Within GGA-PBE, MnNiF$_4$ (#65) (remark: not the ground state) is found to have a magnetic moment of 1.16 Bohr magnetons per atom. Sr$_3$MnTaO$_7$ (#41) was studied in PBE+U, where its magnetic moment equals 0.33 Bohr magnetons per atom.